{"formula": "PdAuCuSn2", "sg": "P3m1", "xc": "HSE06 hybrid DFT", "computed band gap [eV]": 0.00}
{"formula": "ThOHF", "sg": "R-3m", "xc": "RS-DDH", "computed band gap [eV]": 6.47}